Crystal, Space group, System, Method, Remark, Result, lab value
FeSi-type ruthenium monosilicide, -, "aluminum substitutional on ruthenium (Al_Ru), 6.25% Al", RPBE, -, calculated occupied-unoccupied gap 0.000 eV, -
HfZr, P-6m2, "Nb substituting for Zr, under +2% of biaxial strain in the (0001) plane, 1 in 18", DFT-PBE, -, density of states N(E) averaged over approximately EF ± 0.4 eV 0.981 states/eV per atom, -
CuAu3, Pm-3m, -, DFT-r2SCAN, doubtful, density of states N(E) averaged over approximately EF ± 0.2 eV 0.233 states/eV per atom, -
ordered W0.5Mo0.5Se1.5Te0.5, P2/m, "nanosheet, 1 layer", HSE06@PBE, -, calculated direct band gap 2.050 eV, -
Li4Zn4As3P, P-43m, "neutral Li-on-Zn antisite, 24-atom cell", DFT-PBEsol, -, average outward displacement of the defect's nearest neighbors 0.017 angstrom; largest displacement of a host atom 0.048 angstrom, -
Ti5Al2C3 MAX phase, -, "magnesium substitutional on titanium (Mg_Ti) (site 1 of 3), 1 in 20", DFT (LDA), -, density of states N(E) averaged over approximately EF ± 0.4 eV 0.338 states/eV per atom, -
ordered PdSi0.5Ge0.5, Pmc21, -, r²SCAN+rVV10, -, density of states N(E) averaged over approximately EF ± 0.4 eV 0.252 states/eV per atom, -
MnFeO2, I41/amd, "(0 0 1) surface, 8.9 Å film", DFT-PBE, -, mean nearest-neighbour distance 2.154 angstrom; distance between the top and bottom atomic planes of the slab 6.836 angstrom; smallest interatomic separation 2.118 angstrom, -
cubic zirconium oxysulfide, -, "(0 0 1) surface, 8.5 Å film", SevenNet-0+D3(BJ) (machine-learned potential), -, surface formation energy 1.63 J m-2, -
lithium nitride hydride (Li4NH), -, "slab cut parallel to the (001) plane, about 10 Å thick, with Ag for the outermost Li", PBE0@PBE, -, EA 3.15 eV, -
Ga4Te2SeS, P3m1, "neutral S vacancy, 32-atom cell, from the pure elements", r²SCAN+D3(BJ), doubtful: it includes the strain energy of another functional's geometry, formation energy E_f 3.47 eV, -
Nb2MoN3, P-6m2, "neutral niobium-on-molybdenum antisite (Nb_Mo), 24-atom cell", DFT-PBEsol, -, density of states N(E) averaged over approximately EF ± 0.4 eV 0.241 states/eV per atom, -
CdSnS2, R3m, "nanosheet, 3 layers", PBE0@PBE, -, calculated direct band gap 2.070 eV, -
ordered In0.5Al0.5P0.5As0.5, P3m1, -, DFT (LDA), -, calculated widest band gap in the vicinity of the Fermi level 0.440 eV; calculated occupied-unoccupied gap 0.440 eV, -
MgCu3S2Se2, P3m1, "gallium substitutional on magnesium (Ga_Mg), 1 in 4", DFT-r2SCAN, -, density of states N(E) averaged over approximately EF ± 0.4 eV 0.568 states/eV per atom, -
vanadium disulfide (VS2), P63/mmc, "nanosheet, 1 layer", DFT (LDA), -, density of states N(E) averaged over approximately EF ± 0.2 eV 0.960 states/eV per atom; largest local spin magnetic moment μ_spin 0.004 μB, -
ordered Ba0.5Sr0.5Zr0.5Ti0.5O3, Pmmm, -, DFT-PBEsol, -, density 5.773 g/cm^3; mean nearest-neighbour distance 2.156 angstrom; a-axis length 4.067 angstrom; cell parameter along the b axis 5.702 angstrom; c-axis length 5.707 angstrom; avg. distance from Ba to its 12 NNs 2.872 angstrom, -
Hg5Se4Te, I-4m2, "(100) surface, 8.8 Å film", PBEsol+D3, -, valence band maximum below the vacuum level 5.33 eV, -
NbMoCr2N2, P4mm, "(1 1 0) surface, 8.5 Å film", DFT-PBE, doubtful, density of states N(E) averaged over approximately EF ± 0.2 eV 0.678 states/eV per atom, -
HfGeSi4N8, I-4, "neutral hydrogen interstitial (H_i), 28-atom cell, from the pure elements", r²SCAN+rVV10, doubtful: it includes the strain energy of another functional's geometry, formation energy E_f 1.75 eV, -
ordered Bi2Se1.5Te1.5, P2/m, "nanosheet, 2 layers", DFT (LDA), -, EA 5.06 eV, -
B1 rubidium fluoride, -, "(0 0 1) surface, 8.4 Å film", PBEsol+D3(BJ), -, valence band maximum below the vacuum level 5.43 eV, -
TiVO4, Cmmm, "(1 0 0) surface, 9.7 Å film", DFT-PBEsol, -, density of states N(E) averaged over approximately EF ± 0.2 eV 0.347 states/eV per atom; spin polarization P close to the Fermi level 91.58 %; largest local spin magnetic moment μ_spin 0.975 μB, -
tetragonal thallium monoselenide, I4/mcm, "(1 0 1) surface, 8.1 Å film", DFT-PBE, -, valence band maximum below the vacuum level 5.02 eV, -
Hf2S, P63/mmc, "(10-10) surface, 8.8 Å film", DFT-PBEsol, -, density of states N(E) averaged over approximately EF ± 0.2 eV 0.907 states/eV per atom, -
Mn3Pd3Si2Ge, P-6, -, DFT (LDA), -, magnetic moment 1.00 μ_B/atom, -
rutile-type calcium bromide, -, "(0 0 1) surface, 6.6 Å film", PBEsol+D3, -, EA 2.14 eV, -
ordered Sn0.2Si0.8C, I-4m2, -, DFT-HSE06, -, calculated band gap Eg 1.94 eV, -
ordered Al1.5Ga0.5CO, Pm, -, MACE-MPA-0 (machine-learned potential), doubtful: it includes the strain energy of another functional's geometry, formation energy referenced to the R3m phases of Ga2CO and Al2CO -49.23 meV per atom, -
Si2GeSn, P3m1, "Al substituting for Si (next to 1 Si and 3 Sn), 1 in 18", DFT-PBE, -, substitutional energy 0.37 eV, -
lithium hydroxide (LiOH), P4/nmm, -, r²SCAN+D4, doubtful: it includes the strain energy of another functional's geometry, formation enthalpy -1.70 eV atom⁻¹, "formation enthalpy -484.9 kJ/mol (tetragonal, 298 K)"
Ag4In3Sn, Pmm2, -, DFT-PBE, -, density 8.403 g/cm^3; mean nearest-neighbour distance 2.878 angstrom; a-axis length 3.545 angstrom; cell parameter along the b axis 4.650 angstrom; c-axis length 10.73 angstrom; avg. distance from Ag to its 9 NNs 2.983 angstrom, -